clean cobalt (0001) surface, ordered monolayer of the phosphonic acid C6H6F9O3P (R-PO(OH)2 → RPO3H* + ½ H2, R = 1H,1H,2H,2H-perfluorohexyl) by rev-vdW-DF2 (remark: not checked against measurements; a small difference, which magnifies errors) -> reaction energy per additional molecule as coverage goes from 2.72 to 3.17 nm⁻² (negative if favourable) -3.1 eV, reaction energy per additional molecule as coverage goes from 3.17 to 3.81 nm⁻² (negative if favourable) -2.8 eV
SiH3Cl(ads) → SiH2Cl(ads) + H(ads) on Mo3Si(110) (Si termination, Si precoverage 8.9 nm⁻²), 1.35 nm² cell by optB88-vdW//rev-vdW-DF2 (remark: the same calculation in rev-vdW-DF2 missed its lab check on clean surfaces' barriers; it binds differently on the clean surface) -> ΔE_TS relative to the clean surface (gas-phase reference for both) 1.33 eV